Simulation summary

Calculations on the band of the O-H stretch of OH bonded to B (one mode per cell) at the reacting site before the step B-O-H* + Hf(NMe2)4 → B-O-Hf(NMe2)3* + HNMe2 (earlier: BCl3 binds at O-H and loses Cl as HCl, then H2O replaces the grafted group's Cl with OH, releasing HCl (twice)) on α-cristobalite SiO2(101) surface with 4.9 single silanol groups per nm² (1.6 nm² per periodic cell) with PBEsol (remark: not checked against measurements) yield an infrared intensity (per cell, field normal to the surface) of 44 km/mol.